Simulation summary

an independent-particle absorption spectrum (r2SCAN, shifted to HSE06's gap) gives K2TeSe (P31m, trigonal) a theoretical offset of the absorption edge above E_g of 2.25 eV, a refractive-index anisotropy at 589 nm of 0.907 and a n at 589 nm of 2.25.
r²SCAN predicts that Ti3Sr2O8 (Cmm2, orthorhombic) has a V/N of 11.8 Å³/atom.
r²SCAN predicts that Sr2AuSi3 (Pmma) has a V/N of 23.6 Å³/atom.
r2SCAN+U gives FeTi2SbO8 (C2/m) a lowest Γ-point optical vibrational wavenumber of -84 cm⁻¹.
HSE gives TiTaRu4AlSi (P4/mmm) a theoretical smallest valence-to-conduction band separation at the same k-point of 0.56 eV, a mass per unit volume of 10.40 g cm⁻³ and a decomposition energy (negative if stable) of 22 meV/atom.
HSEsol predicts that Zn2TaLi3As4 (P-42m, tetragonal) (NSP calculation) has a V/N of 20.9 Å³/atom.
r2SCAN, from the Fermi surface gives ZrHfN2 (P6_3/mmc, hexagonal) an average plasma frequency of 1.77 eV.
r²SCAN predicts that Sc2LaBaTlS6 (Cc, monoclinic) has a heat of formation of -2.08 eV atom⁻¹.
Measurements on Si0.75Ge0.25 (alloy, amorphous) find a thermal conductivity of 0.76 W/(m K) (298 K, cross-plane, sputtered film). Boltzmann equation in the hybrid HSE06 predicts that GeSi3 (Pna2_1, orthorhombic) has a relative coherence contribution to the lattice thermal conductivity at 300 K (BTE, HSE06) of 0.00 %, a κ_ph anisotropy ratio (max/min, 300 K, HSE06-BTE) of 1.05, a smallest principal value of the HSE06 BTE lattice thermal conductivity tensor at 300 K of 65.48 W/m-K, an average phonon broadening relative to mode frequency at 300 K from the BTE with the HSE06 hybrid functional of 0.30 % and an average lattice thermal conductivity at 300 K (HSE06) of 66.5 W/m-K.
r²SCAN predicts that TiAg2C (I4/mmm) has a mass per unit volume of 8.11 g cm⁻³, a decomposition energy (negative if stable) of 115 meV/atom, an energy of cohesion of 4.88 eV atom⁻¹ and a total density of states (TDOS) at E_F of 0.24 per eV per atom.
r²SCAN predicts that AlMg2CuS4 (Pmn2_1, orthorhombic) has a theoretical smallest valence-to-conduction band separation at the same k-point of 2.70 eV.
r2SCAN's bands fitted to HSE06's (with spin-orbit coupling) predicts that InCsTe2 (I-42d, tetragonal) (temperature: 300, bands: hse06, carriers: electrons, doping: 19) has an electronic band gap used (HSE06 hybrid functional, spin-orbit effects included) of 1.69 eV.
r²SCAN predicts that OsTaP (F-43m, cubic) has a heat of formation of -0.01 eV atom⁻¹.
r²SCAN predicts that AlHf3N (Cmcm, orthorhombic) has a heat of formation of -1.05 eV atom⁻¹.
r2SCAN, for the best-conducting or the mean polarisation predicts that Be4Cu3Ni (I4/mmm, tetragonal) (remark: above a zero of ε1 at 3.80 eV that is too damped to count) has a ħω_p of the lowest plasmon (most conductive polarisation or polarisation average) of 17.36 eV.
the Bethe-Salpeter equation for an X-ray absorption spectrum (on r2SCAN's bands) predicts that RuScNOF6 (Imm2, orthorhombic) has a Bethe–Salpeter O 1s photoabsorption cross section at the lowest-energy peak of 6.80 Mb.